Q: What does DFT (r2SCAN) give for Na9AcSi4S12 in C2?
A: The heat of formation is -1.4 eV per atom.

Q: What does hybrid DFT (HSE06) give for tetragonal CaWO₄ in I4₁/a?
A: The calculated lowest direct bandgap is 5.71 eV, the calculated fundamental gap including spin–orbit effects is 5.67 eV and the calculated lowest direct energy gap with spin–orbit effects is 5.67 eV.

Q: What does DFT (r2SCAN) give for Sr2Mg3InSn4 in P-4m2?
A: The D(EF) is 0.18 per eV per atom.

Task: estimate the DFT (r2SCAN) result for tetragonal HfPt₂Zn in I4/mmm.
Answer: Fermi-level density of states g(EF) in the presence of SOC 0.06 per eV per atom and E_coh with spin-orbit coupling 5.40 eV per atom

Task: estimate the DFT (r2SCAN) result for monoclinic NaGdGe₂O₆ in C2/c.
Answer: site-averaged Gd spin moment (incl. induced contributions) 7 Bohr magnetons

Q: What does DFT (r2SCAN) give for monoclinic SrPd₃Sb₂ in C2/m?
A: The Pd–Sb nearest-neighbor distance is 2.60 Å, the Sr–Pd nearest-neighbor distance is 3.27 Å and the Sr–Sb nearest-neighbor distance is 3.32 Å.

Q: What does r²SCAN shifted to the HSE06 gap give for SrReN3 in C2/c?
A: The refractive index at 589 nm in a direction 8° from the a axis is 2.56, the refractive index along the b axis at 589 nm is 2.58 and the n (λ = 589 nm, E nearly ⊥ ab) is 2.80.

Q: What does DFT (r2SCAN) give for cubic CoIrZnGe in F4̄3m?
A: The mean Bader charge on cobalt atoms is 0.17 e, the mean Bader charge on iridium atoms is -1.09 e, the mean Bader charge on zinc atoms is 0.52 e and the mean Bader charge on germanium atoms is 0.40 e.

Task: estimate the DFT (r2SCAN) result for Ce2TiReN6 in P21/c.
Answer: 5d-projected local density of states at the Fermi level per eV per cerium atom 0.065, 4f-projected local density of states at the Fermi level per eV per cerium atom 0.84, 3d-projected local density of states at the Fermi level per eV per titanium atom 0.33, 5d-projected local density of states at the Fermi level per eV per rhenium atom 0.83 and 2p-projected local density of states at the Fermi level per eV per nitrogen atom 0.10

Task: estimate the DFT (r2SCAN) result for V3Cu2N in P4132.
Answer: EFG Vzz (V) 6.81 ×10²¹ V/m², η of the EFG at V 0.54, absolute value of eQV_zz/h at the vanadium nucleus 8.56 MHz, highest NQR transition frequency for V 1.78 MHz, EFG Vzz (Cu) -0.27 ×10²¹ V/m² and η of the EFG at Cu 0.00

Task: estimate the DFT (r2SCAN) result for orthorhombic Mg₂Ga₆Al in Amm2.
Answer: absorptive part of the interband relative permittivity at 0.5 eV 293, absorptive part of the interband relative permittivity at 0.75 eV 183, absorptive part of the interband relative permittivity at 1 eV 113, absorptive part of the interband relative permittivity at 1.25 eV 85, absorptive part of the interband relative permittivity at 1.5 eV 53 and absorptive part of the interband relative permittivity at 2 eV 24

Task: estimate the r²SCAN+rVV10 result for monoclinic K₃Ag₃Nb₂S₈ in C2/c.
Answer: calculated lowest direct bandgap 2.18 eV